RPBE on rescaled r²SCAN geometries run on trigonal V2N (divanadium nitride) (space group P-31m), C in an interstitial position (C_i), another low-lying site, C displaces N and occupies its site, adjacent to 6 V (host N off the lattice sites), 0.01 Å from the nearest ideal N site (remark: not checked against measurements; the lowest interstitial has a host atom off its site, which may take a high barrier to reach) finished: energy above the r2SCAN ground-state configuration (C coordinated by 6 V and 1 N, host N displaced from its lattice position, ZPE not included) = 0.06 eV
r²SCAN+rVV10 on rescaled r²SCAN geometries run on Ni2Al3 (space group P-3m1), interstitial Br, another low site, Br next to 6 Al and 1 Ni, host Ni displaced off the lattice sites, 0.78 Å from the nearest ideal Ni site (remark: not checked against measurements; the lowest interstitial has a host atom off its site, which may take a high barrier to reach) finished: E − E_min, E_min being r2SCAN's most stable Br site (7 Al neighbours, host Ni off its ideal sites), without zero-point correction = 0.06 eV
PBEsol on rescaled r²SCAN geometries run on TiAlN2 (space group I41/amd), interstitial Br, another low site, Br takes a site of N and pushes that atom out, Br next to 3 Al and 3 Ti and 11 N, host N displaced off the lattice sites, 0.10 Å from the nearest ideal N site (remark: not checked against measurements; the small cell strains the interstitial, raising its energy) finished: energy relative to r2SCAN's most stable site (Br next to 3 Al, 3 Ti and 8 N, host N displaced off the lattice sites), without zero-point energy = 0.03 eV
RPBE on rescaled r²SCAN geometries run on cubic NbC (niobium(IV) carbide) (space group Fm-3m), O in an interstitial position (O_i), alternative low-energy site, O kicks out a host C atom and occupies its site, coordinated by 6 Nb and 1 C, 0.36 Å from the nearest ideal C position, with host C displaced off-lattice (remark: not checked against measurements) finished: energy above the r2SCAN ground-state configuration (O coordinated by 6 Nb and 1 C, host C displaced from its lattice position, ZPE not included) = 0.16 eV